r2SCAN gives an O atom (bonded to 1 Ga and 3 Zn; to 2 Ga and 2 Zn without the defect; 3.44 Å from the defect) at interstitial H (charge -1; as a hydroxyl; nearest metals In at 2.5 Å, Ga at 2.6 Å, In at 2.8 Å, In at 2.8 Å and Zn at 2.9 Å) in underdense amorphous InGaZnO4 of density 5.53 g/cm³ (remark: such values missed their lab check; a learned potential made the glass; it may ionize in a larger cell; metals trap two of the electrons, and in HSE06 such forms are almost never as stable as charge +1) a quadrupole coupling C_Q of ¹⁷O of -2.05 MHz and a field-gradient asymmetry η of 0.60.